BaMgO2 (space group P4/nmm) by mBJ (remark: doubtful) -> hole conductivity effective mass (directional harmonic mean) 1.753 m_e
half-Heusler ZrPdGe (space group F-43m) by r2SCAN -> hole conductivity effective mass (directional harmonic mean) 0.469 m_e
CsMgTlF4 (space group I4mm) by r2SCAN+D3(BJ) -> hole conductivity effective mass (directional harmonic mean) 1.253 m_e
ordered MgSe0.4S0.2Te0.4 (space group Cm) by r2SCAN -> hole conductivity effective mass (directional harmonic mean) 0.632 m_e, highest Γ-point phonon frequency of the simulation cell 342.9 cm-1, formation energy referenced to the Imm2 phases of Mg5Se3Te2 and Mg5S3Te2 1.558 meV per atom